First-principles data

SbSe2 in C2/m, #12, Pb_Sb, site fraction 1/12 / mBEEF / calculated largest gap near E_F 0.954 eV / calculated HOMO-LUMO gap 0.000 eV
La3Cu3Sb4 in I-43d, #220, Sr_La, site fraction 1/12 / PBEsol / calculated largest gap near E_F 0.225 eV / calculated HOMO-LUMO gap 0.000 eV
CdZn5S6 in Cm, #8, V_S (q = 0) (site 2 of 6), simulation box of 24 atoms / PBEsol+D3(BJ) / calculated largest gap near E_F 1.756 eV / calculated HOMO-LUMO gap 1.756 eV
MgZn2S2Se in Cm, #8, S_Se (q = 0), simulation box of 36 atoms / r2SCAN / calculated largest gap near E_F 2.723 eV / calculated HOMO-LUMO gap 2.723 eV
GaAl3B2As6 in P3m1, #156, Ge_As (site 3 of 6), site fraction 1/24 / DSH / calculated largest gap near E_F 0.528 eV / calculated HOMO-LUMO gap 0.000 eV
RbCrO3Cl (rubidium chlorochromate) in P21/c, #14 / HSE06 / calculated largest gap near E_F 4.237 eV / calculated HOMO-LUMO gap 4.237 eV
Rb$_{2}$PdCl$_{4}$F$_{2}$ in C2/m, K substituting for Rb, 1 out of 8 / HSE06 / calculated largest gap near E_F 2.646 eV / calculated HOMO-LUMO gap 2.646 eV
stannite Cu2CdSiTe4 in I-42m / HSE06 / calculated largest gap near E_F 1.271 eV / calculated HOMO-LUMO gap 1.271 eV